Calculated properties

* sphene (calcium titanosilicate) (C2/c): r2SCAN+D3, Reuss's bound, as under hydrostatic pressure compression modulus 135 GPa; vs expt.: bulk modulus 131.4 GPa (titanite structure, A2/a, isothermal, high-pressure phase, fit to data above 3.6 GPa, K' fixed at 4, high-pressure X-ray diffraction)